First-principles data

At the PBEsol on HSE06 geometries level, the C_O-F_O complex in monoclinic HfO2 (charge 0, spin 1/2, on the O site with 4 Hf at a mean 2.20 Å and the O site with 3 Hf at a mean 2.08 Å, about C1 symmetry, nucleus: Hf with 5 O at 2.02 to 2.27 Å, 1 C at 2.19 Å and 1 F at 2.34 Å, 2.19 Å from the atom with the most spin) (remark: this charge is never the stable one; the isotropic part lacks core polarization) shows an isotropic ¹⁷⁷Hf hyperfine coupling a of 31.9 MHz and an axial ¹⁷⁷Hf hyperfine coupling b (A∥ = a + 2b) of 5.18 MHz.